Task: estimate the hybrid DFT (HSE06) result for C replacing N (next to 1 Hf and 5 Ti) in orthorhombic HfZr2Ti5N4 (#25) (1/12 substitution).
Answer: substitution energy 1.7 eV

Task: estimate the OFR2 result for Se replacing Te in rhombohedral Cd3ZnS3Te (#160) (1/4 substitution) (remark: doubtful: it includes the strain energy of another functional's geometry).
Answer: substitution energy -0.6 eV

Q: What does PET-MAD-S 1.6 (machine-learned potential) give for Sb substituting for Pb (6-fold site) in Pd3Pb2Se2 (R-3m) (1 in 8)?
A: The substitution energy is 0.5 eV.

Task: estimate the MACE-MPA-0 (machine-learned potential) result for Sb replacing Sn in chalcopyrite CdSnAs2 (1/8 substitution).
Answer: substitution energy 0.6 eV

Task: estimate the hybrid DFT (HSE06) result for Br replacing S (site 4 of 8) in monoclinic WMo4S8Se2 (#8) (1/24 substitution) (remark: doubtful: it includes the strain energy of another functional's geometry).
Answer: substitution energy 1.7 eV

Q: What does optPBE-vdW give for Ni substituting for Fe in H2FePO5 (C2/c) (1 in 4) (remark: not the ground state)?
A: The substitution energy is 1.4 eV.

Q: What does DFT (r2SCAN) give for Mo replacing Zr in trigonal Hf3ZrN2 (#164) (1/6 substitution)?
A: The substitution energy is 1.5 eV.

Task: estimate the DFT (PBEsol) result for Sc replacing Hf in orthorhombic HfCoSi (#62) (1/8 substitution).
Answer: substitution energy 0.1 eV

Task: estimate the rev-vdW-DF2 result for C substituting for N in ZnN2F2 (C2/m) (1 in 14) (remark: doubtful: it includes the strain energy of another functional's geometry).
Answer: substitution energy 4.4 eV

Task: estimate the hybrid DFT (HSE06) result for Rh replacing W in monoclinic SrWO4 (#15) (1/4 substitution).
Answer: substitution energy 9.3 eV

Task: estimate the PET-MAD-S 1.6 (machine-learned potential) result for S replacing Se in rhombohedral Pd3Tl2Se2 (#166) (1/8 substitution).
Answer: substitution energy -0.1 eV

Task: estimate the hybrid DFT (HSE06) result for Co replacing Ir (4-fold site) in orthorhombic Y2Ir3PdGa4 (#21) (1/9 substitution).
Answer: substitution energy 1.7 eV

Task: estimate the TM result for Ge substituting for Al in Hf3Rh2Al3 (P-62m) (1 in 9) (remark: doubtful: it includes the strain energy of another functional's geometry).
Answer: substitution energy -0.4 eV

Task: estimate the DFT (r2SCAN) result for Hf replacing Ti in tetragonal TiAu2 (#139) (1/9 substitution).
Answer: substitution energy -0.4 eV

Task: estimate the PET-OMat-S (machine-learned potential) result for Cu replacing Pb in rhombohedral La2PbTiO6 (#146) (1/4 substitution).
Answer: substitution energy 0.9 eV

Q: What does hybrid DFT (HSE06) give for Hf replacing Nb in tetragonal Nb2PdSi2 (#127) (1/12 substitution)?
A: The substitution energy is -0.5 eV.

Q: What does DFT (PBEsol) give for Te replacing S (next to 1 Cu and 3 Ti) in rhombohedral Cu2Ti3CrS8 (#166) (1/16 substitution) (remark: not the ground state)?
A: The substitution energy is 1.7 eV.

Task: estimate the DFT (r2SCAN) result for Ta replacing Zr (next to 3 C) in trigonal Zr3AlCN (#164) (1/18 substitution).
Answer: substitution energy 0.1 eV

Q: What does r2SCAN+rVV10 give for Pb replacing Ga (site 3 of 6) in monoclinic Ga6AlP3As4 (#8) (1/18 substitution)?
A: The substitution energy is 2.2 eV.

Q: What does DFT (r2SCAN) give for Cu replacing Zn (next to 3 Hf, 8 Ni and 3 Zn) in trigonal HfNi3Zn2 (#164) (1/12 substitution)?
A: The substitution energy is 0.4 eV.

Task: estimate the rev-vdW-DF2 result for Bi replacing Te (site 1 of 2) in hexagonal TiTe2 (#186) (1/16 substitution) (remark: doubtful: it includes the strain energy of another functional's geometry).
Answer: substitution energy 1.2 eV

Q: What does optB88-vdW give for Al replacing Zn (site 1 of 2) in rhombohedral Zn2GeO4 (1/12 substitution) (remark: doubtful: it includes the strain energy of another functional's geometry)?
A: The substitution energy is -2.6 eV.

Q: What does DFT (PBEsol) give for Fe replacing vanadium in tetragonal VMoRu (#129) (1/8 substitution)?
A: The substitution energy is 1.1 eV.

Task: estimate the DFT (r2SCAN) result for N replacing S (next to 2 Mo and 1 W) in a sheet of WMoS2Se2 (1/12 substitution).
Answer: substitution energy 1.9 eV